Calculated properties

Crystal; Symmetry; Functional; Result
CaIrSb; Pnma, orthorhombic; r²SCAN; "single-crystal elastic constant C11 135 GPa; single-crystal elastic constant C12 62.9 GPa; single-crystal elastic constant C13 75.7 GPa; single-crystal elastic constant C22 185 GPa; single-crystal elastic constant C23 101 GPa; single-crystal elastic constant C33 175 GPa"
Ag2InAsSe4; P1, triclinic; r²SCAN+rVV10; "single-crystal elastic constant C44 22.3 GPa; single-crystal elastic constant C55 19.4 GPa; single-crystal elastic constant C66 15.2 GPa; single-crystal elastic constant C14 2.1 GPa; single-crystal elastic constant C15 -1.9 GPa; single-crystal elastic constant C16 3.2 GPa"
Zr2Fe3Ir; R-3m, rhombohedral; r²SCAN; "single-crystal elastic constant C11 265 GPa; single-crystal elastic constant C12 103 GPa; single-crystal elastic constant C13 106 GPa; single-crystal elastic constant C33 314 GPa; single-crystal elastic constant C44 85.3 GPa; single-crystal elastic constant C14 20.8 GPa"
CaPtGe; Imm2, orthorhombic; r²SCAN; "single-crystal elastic constant C44 46.7 GPa; single-crystal elastic constant C55 53.3 GPa; single-crystal elastic constant C66 36.1 GPa"